Calculated properties

We ran rev-vdW-DF2 on Si2Cl6 adsorbed on Si-terminated Mo3Si(110) precovered with 3.0 N(CH3)2 per nm² (1.35 nm² cell) (remark: this method missed its lab check on clean surfaces) and found that its adsorbate binding energy (negative = attractive) is -0.45 eV.
When SiH3Cl adsorbed on Ru/Si-terminated CsCl-type RuSi(110) precovered with 6.2 CO per nm² (0.97 nm² cell) is calculated with r2SCAN+rVV10//rev-vdW-DF2 (remark: the same calculation in rev-vdW-DF2 missed its lab check on clean surfaces; it may split as it lands), the adsorbate binding energy (negative = attractive) is -1.27 eV.
We ran r2SCAN+rVV10 on Ru(EtCp)2 adsorbed on fluorinated rutile TiO2(110), with 5.2 terminal F and 5.2 bridging F per nm² (adsorbed as the whole molecule, 0.87 per square nanometre) (remark: not checked against measurements; the gap nearly closes, so it's sensitive to the cell and method; depends on the slab's thickness; the surface is metastable, as it has a lower form) and found that its electronic adsorption energy ΔE_ads, exothermic negative is -1.42 eV.
We ran ωB97M-V//r2SCAN+rVV10 on SiMe3(NMe2) adsorbed on fluorinated monoclinic ZrO2(001), with 7.5 bridging F per nm² (adsorbed as the whole molecule, 0.93 per square nanometre) (remark: not checked against measurements) and found that its electronic adsorption energy ΔE_ads, exothermic negative is -1.36 eV.
We ran r2SCAN+rVV10 on BCl3/Si(111):OH, with each top-layer Si bonded to a single OH (adsorbed as the whole molecule, 0.87 per square nanometre) (remark: not checked against measurements; an idealized termination; a bond of the surface opens) and found that its electronic adsorption energy ΔE_ads, exothermic negative is -1.05 eV.
When CoCp(CO)2 adsorbed on GaN(0001), with NH2 on three in four of the top Ga atoms and NH3 on the rest (adsorbed as the whole molecule, 0.95 per square nanometre) is calculated with rev-vdW-DF2//r2SCAN+rVV10 (remark: not checked against measurements; the slab has an unscreened polarization field), the electronic adsorption energy ΔE_ads, exothermic negative is -0.50 eV.
We ran RPBE-D3//r2SCAN+rVV10 on SiHMe3 adsorbed on Ge(100)-(2×1), with one OH and one H on each dimer, and every OH on the same side of the row (adsorbed as the whole molecule, 0.78 per square nanometre) (remark: not checked against measurements; at best metastable, as a reacted form is lower in r2SCAN+rVV10) and found that its electronic adsorption energy ΔE_ads, exothermic negative is -0.34 eV.
When PF3-precovered Ru(0001) (2.9 PF3 per nm²) with adsorbed NO (cell cross-section 1.02 nm^2) is calculated with RPBE//rev-vdW-DF2 (remark: the same calculation in rev-vdW-DF2 missed its lab check on clean surfaces), the adsorbate binding energy (negative = attractive) is -2.06 eV and the ΔE_ads relative to the clean surface (positive = weaker adsorption) is 0.12 eV.
We ran optB88-vdW//rev-vdW-DF2 on RhCl(CO)2(ads) on (Al,Rh)-terminated RhAl(110) (Rh precoverage = 15.8 atoms/nm²) (cell cross-section 1.01 nm^2) (remark: the same calculation in rev-vdW-DF2 missed its lab check on clean surfaces; the surface itself rearranges) and found that its adsorbate binding energy (negative = attractive) is -4.01 eV.
When SiH2Cl2 adsorbed on Co/Si-terminated CoSi(100) precovered with 1.9 (Cp) per nm² (1.56 nm² cell) is calculated with RPBE//rev-vdW-DF2 (remark: the same calculation in rev-vdW-DF2 missed its lab check on clean surfaces), the adsorbate binding energy (negative = attractive) is -0.76 eV.
When O2 adsorbed on zinc-blende ZnS(110), with one H2S for each top Zn, a third of them split into SH and H (coverage 0.82 per nm², intact) is calculated with r2SCAN+rVV10 (remark: not checked against measurements; at best metastable, as a reacted form is lower in r2SCAN+rVV10), the electronic adsorption energy ΔE_ads, exothermic negative is -0.16 eV.
We ran rev-vdW-DF2 on Ir(C2H4)2(acac) adsorbed on Ir(211) precovered with 1.6 acac per nm² (1.82 nm² cell, acac: acetylacetonate) (remark: this method missed its lab check on clean surfaces; the layer has a lower arrangement that the search missed; the search may have missed a lower arrangement of the layer) and found that its adsorbate binding energy (negative = attractive) is -2.32 eV.
When N2O adsorbed on Mo(110) precovered with 1.1 PhMe per nm² (cell cross-section 1.75 nm^2) is calculated with optB88-vdW//rev-vdW-DF2 (remark: the same calculation in rev-vdW-DF2 missed its lab check on clean surfaces; an adsorbed state may be short-lived; it may split as it lands), the adsorbate binding energy (negative = attractive) is -2.38 eV.
We ran ωB97M-V//r2SCAN+rVV10 on EtOH adsorbed on InP(100)-(2×2), ending in P dimers with one H each (adsorbed as the whole molecule, 0.72 per square nanometre) (remark: not checked against measurements) and found that its electronic adsorption energy ΔE_ads, exothermic negative is -0.61 eV.
When Al(C2H5)2(EtCp) adsorbed on Al-terminated Ni2Al3(10-11) is calculated with r2SCAN+rVV10//rev-vdW-DF2 (remark: the same calculation in rev-vdW-DF2 missed its lab check; an adsorbate's ring lies on the surface, and has nearly left its metal), the adsorbate binding energy (negative = attractive) is -2.23 eV and the formation energy relative to Al(s), CH4(g) and H2(g) is 8.71 eV.
We ran r2SCAN+rVV10//rev-vdW-DF2 on CH3CH(CH3)NCHCHNC(CH2)CH3 adsorbed on Ni/Si-terminated NiSi(010) (axes b < a < c) (remark: the same calculation in rev-vdW-DF2 missed its lab check) and found that its adsorbate binding energy (negative = attractive) is -4.74 eV and its energy of formation from CH4(g), NH3(g) and H2(g) is 6.13 eV.
We ran RPBE-D3//r2SCAN+rVV10 on EtOH adsorbed on 4H-SiC(000-1), with one H on each top C atom (coverage 1.02 per nm², intact) (remark: not checked against measurements) and found that its electronic adsorption energy ΔE_ads, exothermic negative is -0.33 eV.
We ran optB88-vdW//rev-vdW-DF2 on CH3 adsorbate on the Si-terminated (011) surface of IrSi (axis setting b < a < c) precovered with 5.1 F atoms per nm² (cell cross-section 1.57 nm^2) (remark: the same calculation in rev-vdW-DF2 missed its lab check on clean surfaces) and found that its adsorbate binding energy (negative = attractive) is -2.01 eV and its ΔE_ads relative to the clean surface (positive = weaker adsorption) is 0.65 eV.
We ran RPBE//rev-vdW-DF2 on SiH4/Rh(111) precovered with hfac at a density of 1.3 nm⁻² (1.57 nm² cell, hfac: hexafluoroacetylacetonate) (remark: the same calculation in rev-vdW-DF2 missed its lab check on clean surfaces; an adsorbed state may be short-lived; only a state on top of the layer, and a chemisorbed one may have been missed; it may split as it lands) and found that its adsorbate binding energy (negative = attractive) is 0.08 eV.
When I* on Al/Sc-terminated Al3Sc(111) bearing 6.0 I* per nm² (cell cross-section 1.16 nm^2) is calculated with r2SCAN+rVV10//rev-vdW-DF2 (remark: the same calculation in rev-vdW-DF2 missed its lab check on clean surfaces), the adsorbate binding energy (negative = attractive) is -2.36 eV and the ΔE_ads relative to the clean surface (positive = weaker adsorption) is 0.74 eV.
We ran HSE06-D3//r2SCAN+rVV10 on ZrCp(NMe2)3 adsorbed on bare β-Ga2O3(010) (coverage 0.73 per nm², intact) (remark: not checked against measurements; the surface is metastable, as it has a lower form; a bond of the surface opens) and found that its electronic adsorption energy ΔE_ads, exothermic negative is -4.82 eV.
When the Hf precursor TDMAH adsorbed on a bare (111)-oriented Ag substrate (adsorbed as the whole molecule, 0.87 per square nanometre) is calculated with vdW-DF2 (remark: the same calculation in r2SCAN+rVV10 missed its lab check), the electronic adsorption energy ΔE_ads, exothermic negative is -0.75 eV.
We ran ωB97M-V//r2SCAN+rVV10 on XeF2 adsorbed on fluorinated bixbyite Y2O3(111), with 3.1 bridging F per nm² (coverage 0.52 per nm², intact) (remark: not checked against measurements; at best metastable, as a reacted form is lower in r2SCAN+rVV10) and found that its electronic adsorption energy ΔE_ads, exothermic negative is -0.78 eV.
When O2 adsorbed on the clean TiC(100) surface (adsorbed as the whole molecule, 0.82 per square nanometre) is calculated with rev-vdW-DF2 (remark: the same calculation in r2SCAN+rVV10 missed its lab check; at best metastable, as a reacted form is lower in r2SCAN+rVV10), the electronic adsorption energy ΔE_ads, exothermic negative is -0.90 eV.